Compound & Space group & Case & Theory & Remark & E$_{seg}$ per Pt atom (bulk → relaxed cleavage surface, negative values weaken cohesion) [eV] & Relative change in relaxed cleavage energy compared with the pristine crystal [%] \\
\hline
Ru (ruthenium) & P6$_{3}$/mmc, #194 & cleavage along a (0001) plane doped with Pt at Ru sites, 1 Pt per 4 primitive in-plane unit cells (planar density 3.95 × 10¹⁴ cm⁻²), electrically neutral cell, fracture plane between layers initially 2.13 Å apart & RPBE on rescaled r²SCAN geometries & the same calculation in r2SCAN missed its lab check & -0.79 & -10.0 \\